Calculated properties

Q: What does r²SCAN+rVV10 on rev-vdW-DF2 geometries give for an ordered monolayer of the thiol C6HF5S (R-SH → RS* + ½ H2, R = pentafluorophenyl) on unmodified aluminum (111) (4.15 × 10¹⁴ molecules/cm², 2 per cell) (remark: this kind of calculation missed its lab check; such changes were mostly too negative; a thicker slab binds a little more weakly)?
A: The change in work function on coating is 0.95 eV.

Task: estimate the r²SCAN+rVV10 on rev-vdW-DF2 geometries result for an ordered monolayer of the alcohol C8H18O (R-OH → RO* + H*, R = octyl, H* on a surface anion) on bare rutile SnO2(110) (4.66 molecules per nm², 2 per cell) (remark: this kind of calculation missed its lab check; sensitive to the slab's thickness; such changes were mostly too negative; protons moved, so the layer isn't quite the equation's product).
Answer: change in work function on coating (the step in the vacuum level, with no band bending) -2.06 eV

Q: What does optB88-vdW on rev-vdW-DF2 geometries give for an ordered monolayer of the thiol C4H10S (R-SH → RS* + H*, R = butyl, H* on a surface anion) on bare AlN(10-10) (2.59 molecules per nm², 2 per cell) (remark: this kind of calculation missed its lab check; such changes were mostly too negative)?
A: The change in work function on coating (the step in the vacuum level, with no band bending) is -0.83 eV.

Task: estimate the r²SCAN+rVV10 on rev-vdW-DF2 geometries result for an ordered monolayer of the carboxylic acid C13H26O2 (R-COOH → RCOO* + ½ H2, R = dodecyl) on unmodified copper (110) (4.46 × 10¹⁴ molecules/cm², 2 per cell) (remark: this kind of calculation missed its lab check; such changes were mostly too negative; a thicker slab binds a little more weakly).
Answer: change in work function on coating -0.44 eV

Task: estimate the rev-vdW-DF2 result for an ordered monolayer of the sulfonic acid C8H18O3S (R-SO3H → RSO3* + H*, R = octyl, H* on a surface anion) on bare wurtzite ZnO(10-10) (3.98 × 10¹⁴ molecules/cm², 2 per cell) (remark: this kind of calculation missed its lab check; such changes were mostly too negative).
Answer: change in work function on coating (the step in the vacuum level, with no band bending) -0.11 eV

Q: What does r²SCAN+rVV10 on rev-vdW-DF2 geometries give for an ordered monolayer of the thiol C6H6S (R-SH → RS* + ½ H2, R = phenyl) on unmodified NiAl (110) surface (3.46 × 10¹⁴ molecules/cm², 2 per cell) (remark: this kind of calculation missed its lab check; such changes were mostly too negative)?
A: The change in work function on coating is -1.28 eV.

Q: What does rev-vdW-DF2 give for an ordered monolayer of the alcohol C18H38O (R-OH → RO* + H*, R = octadecyl, H* on a surface anion) on bare (1-102)-oriented α-Al2O3 substrate (4.11 × 10¹⁴ molecules/cm², 1 per cell) (remark: this kind of calculation missed its lab check; such changes were mostly too negative)?
A: The change in work function on coating (the step in the vacuum level, with no band bending) is -0.51 eV.

Task: estimate the optB88-vdW on rev-vdW-DF2 geometries result for an ordered monolayer of the sulfonic acid C4H10O3S (R-SO3H → RSO3* + ½ H2, R = butyl) on bare TiN(100) (4.48 molecules per nm², 2 per cell) (remark: this kind of calculation missed its lab check; such changes were mostly too negative; noisy by about 0.05 eV).
Answer: change in work function on coating 1.08 eV

Task: estimate the BEEF-vdW on rev-vdW-DF2 geometries result for an ordered monolayer of the carboxylic acid C12H25NO2 (R-COOH → RCOO* + ½ H2, R = 11-aminoundecyl) on unmodified ruthenium (0001) (4.54 × 10¹⁴ molecules/cm², 2 per cell) (remark: this kind of calculation missed its lab check; such changes were mostly too negative).
Answer: change in work function on coating -2.23 eV

Task: estimate the rev-vdW-DF2 result for an ordered monolayer of the thiol C11H24S (R-SH → RS* + ½ H2, R = undecyl) on unmodified nickel (111) (4.81 × 10¹⁴ molecules/cm², 1 per cell) (remark: this kind of calculation missed its lab check; such changes were mostly too negative).
Answer: change in work function on coating -1.80 eV

Q: What does r²SCAN+rVV10 on rev-vdW-DF2 geometries give for an ordered monolayer of the alkyne C8H6 (R-C≡CH → RCC* + ½ H2, R = phenyl) on unmodified gold (111) (3.43 × 10¹⁴ molecules/cm², 1 per cell) (remark: this kind of calculation missed its lab check; such changes were mostly too negative; without the herringbone reconstruction)?
A: The change in work function on coating is -1.81 eV.

Q: What does optB88-vdW on rev-vdW-DF2 geometries give for an ordered monolayer of the carboxylic acid C7H5F9O2 (R-COOH → RCOO* + H*, R = 1H,1H,2H,2H-perfluorohexyl, H* on a surface anion) on uncovered (110) surface of TiO2 with the rutile structure (3.49 × 10¹⁴ molecules/cm², 2 per cell) (remark: this kind of calculation missed its lab check; sensitive to the slab's thickness; such changes were mostly too negative; protons moved, so the layer isn't quite the equation's product)?
A: The change in work function on coating (the step in the vacuum level, with no band bending) is 0.21 eV.

Q: What does optB88-vdW on rev-vdW-DF2 geometries give for an ordered monolayer of the phosphonic acid C6H7O3P (R-PO(OH)2 → RPO3H* + H*, R = phenyl, H* on a surface anion) on bare tetragonal SrTiO3(001), TiO2-ended (2.2 × 10¹⁴ molecules/cm², 2 per cell) (remark: this kind of calculation missed its lab check; such changes were mostly too negative)?
A: The change in work function on coating (the step in the vacuum level, with no band bending) is -0.82 eV.

Task: estimate the r²SCAN+rVV10 on rev-vdW-DF2 geometries result for an ordered monolayer of the thiol C8H18S (R-SH → RS* + ½ H2, R = octyl) on unmodified palladium (111) (5.09 × 10¹⁴ molecules/cm², 1 per cell) (remark: this kind of calculation missed its lab check; r2SCAN+rVV10's magnetism here may be an artefact; such changes were mostly too negative).
Answer: change in work function on coating -1.89 eV

Task: estimate the rev-vdW-DF2 result for an ordered monolayer of the alkene C8H8 (Ge-H* + R-CH=CH2 → Ge-CH2CH2R*, R = phenyl) on hydrogen-terminated germanium (111) surface with a single hydrogen atom on every outermost germanium atom (3.61 × 10¹⁴ molecules/cm², 2 per cell) (remark: this kind of calculation missed its lab check; such changes were mostly too negative).
Answer: change in work function on coating (the step in the vacuum level, with no band bending) -0.49 eV

Q: What does BEEF-vdW on rev-vdW-DF2 geometries give for an ordered monolayer of the thiol C4H10S (R-SH → RS* + H*, R = butyl, H* on a surface anion) on uncovered (110) surface of GeO2 with the rutile structure (2.8 × 10¹⁴ molecules/cm², 1 per cell) (remark: this kind of calculation missed its lab check; sensitive to the slab's thickness; such changes were mostly too negative)?
A: The change in work function on coating (the step in the vacuum level, with no band bending) is -1.70 eV.

Task: estimate the rev-vdW-DF2 result for an ordered monolayer of the phosphonic acid C7H9O3P (R-PO(OH)2 → RPO3H* + ½ H2, R = benzyl) on unmodified cobalt (0001) (3.81 × 10¹⁴ molecules/cm², 2 per cell) (remark: this kind of calculation missed its lab check; such changes were mostly too negative).
Answer: change in work function on coating -1.84 eV

Task: estimate the BEEF-vdW on rev-vdW-DF2 geometries result for an ordered monolayer of the phosphonic acid C7H9O3P (R-PO(OH)2 → RPO3H* + H*, R = benzyl, H* on a surface anion) on pristine m-WO3(001) (3.69 × 10¹⁴ molecules/cm², 2 per cell) (remark: this kind of calculation missed its lab check; such changes were mostly too negative; protons moved, so the layer isn't quite the equation's product).
Answer: change in work function on coating (the step in the vacuum level, with no band bending) -1.79 eV

Task: estimate the optB88-vdW on rev-vdW-DF2 geometries result for an ordered monolayer of the sulfonic acid C10H5F17O3S (R-SO3H → RSO3* + H*, R = 1H,1H,2H,2H-perfluorodecyl, H* on a surface anion) on unmodified GaN (10-10) surface (2.03 × 10¹⁴ molecules/cm², 1 per cell) (remark: this kind of calculation missed its lab check; such changes were mostly too negative).
Answer: change in work function on coating (the step in the vacuum level, with no band bending) 0.46 eV

Q: What does rev-vdW-DF2 give for an ordered monolayer of the carboxylic acid C12H25NO2 (R-COOH → RCOO* + ½ H2, R = 11-aminoundecyl) on unmodified iridium (111) (5.24 × 10¹⁴ molecules/cm², 1 per cell) (remark: this kind of calculation missed its lab check; such changes were mostly too negative)?
A: The change in work function on coating is -3.21 eV.

Task: estimate the r²SCAN+rVV10 on rev-vdW-DF2 geometries result for an ordered monolayer of the thiol C18H38S (R-SH → RS* + ½ H2, R = octadecyl) on unmodified titanium (0001) (3.85 × 10¹⁴ molecules/cm², 2 per cell) (remark: this kind of calculation missed its lab check; r2SCAN+rVV10's magnetism here may be an artefact; such changes were mostly too negative; without spin, though the layer may be magnetic).
Answer: change in work function on coating -1.95 eV

Task: estimate the optB88-vdW on rev-vdW-DF2 geometries result for an ordered monolayer of the sulfonic acid C18H38O3S (R-SO3H → RSO3* + ½ H2, R = octadecyl) on bare Ta(110) (3.72 molecules per nm², 2 per cell) (remark: this kind of calculation missed its lab check; such changes were mostly too negative; noisy by about 0.05 eV).
Answer: change in work function on coating -2.71 eV

Task: estimate the rev-vdW-DF2 result for an ordered monolayer of the thiol C8H18S (R-SH → RS* + ½ H2, R = octyl) on bare RuAl(110) (3.19 molecules per nm², 2 per cell) (remark: this kind of calculation missed its lab check; r2SCAN+rVV10's magnetism here may be an artefact; such changes were mostly too negative).
Answer: change in work function on coating -1.04 eV

Q: What does BEEF-vdW on rev-vdW-DF2 geometries give for an ordered monolayer of the alcohol C8H18O (R-OH → RO* + ½ H2, R = octyl) on bare Ag(111) (4.63 molecules per nm², 1 per cell) (remark: this kind of calculation missed its lab check; such changes were mostly too negative)?
A: The change in work function on coating is -0.67 eV.